DFT results

Within RPA@r²SCAN, L12 Pt₃Pb in Pm3̄m is found to have a heat of formation of -0.16 eV/atom. Within MACE-MPA-0+D3(BJ) (machine-learned potential), Al₂Ga₂SbAs₃ in Pmm2 (-0.75% (001) biaxial strain) is found to have a mean atomic volume of 24.0 Å^3/atom. AlGeTe₃ in P3̄1m was studied in DD-r²SCANH+SOC, where its computed E_g^dir equals 1.651 eV. Within HSE, Ce3Ni2O6 in I4/mmm (remark: doubtful) is found to have a total magnetic moment per atom of 0.36 Bohr magnetons per atom.